* La-Rh-Au compound La₂Rh₂Au (space group Cmmm): DFT (PBEsol) (remark: without LO-TO splitting) highest Γ-point phonon frequency 148 1/cm
* In₃Al₂N₃P₂ (space group Cm): DFT (PBEsol) (remark: without LO-TO splitting) highest Γ-point phonon frequency 665 1/cm
* Y-Zr-Rh compound Y₂ZrRh₃ (space group P-3m1): PET-OMat-S (machine-learned potential) (remark: without LO-TO splitting) highest Γ-point phonon frequency 184 1/cm
* Cu₂Sb₃ (copper antimonide) (space group R-3c): DFT (PBEsol) (remark: without LO-TO splitting) highest Γ-point phonon frequency 194 1/cm
* PdCo₂NiGe₂ (palladium cobalt nickel germanide) (space group P3m1): SevenNet-0 (machine-learned potential) (remark: without LO-TO splitting) highest Γ-point phonon frequency 259 1/cm
* Sr4SnP (space group P4/mmm): SevenNet-0 (machine-learned potential) (remark: without LO-TO splitting) highest Γ-point phonon frequency 143 1/cm
* Ru-Cu-Al compound Ru₂CuAl₃ (space group Cmmm): DFT (PBEsol) (remark: without LO-TO splitting) highest Γ-point phonon frequency 391 1/cm
* Ba-Au-Bi compound BaAu₃Bi₃ (space group P6₃/m): DFT (PBEsol) (remark: without LO-TO splitting) highest Γ-point phonon frequency 113 1/cm
* Mg-Pt-Pd compound Mg₂Pt₃Pd₈ (space group P-1): PET-MAD-S 1.6 (machine-learned potential) (remark: without LO-TO splitting) highest Γ-point phonon frequency 272 1/cm
* Nb₄SnSe₈ (niobium tin selenide) (space group F-43m): PET-OMAD-S (machine-learned potential) (remark: without LO-TO splitting) highest Γ-point phonon frequency 286 1/cm
* FrNaH₂ (francium sodium hydride) (space group P4/nmm): PET-MAD-S 1.6 (machine-learned potential) (remark: without LO-TO splitting) highest Γ-point phonon frequency 730 1/cm
* Ba2YO3F (space group P4/nmm): BLYP (remark: without LO-TO splitting) highest Γ-point phonon frequency 536 1/cm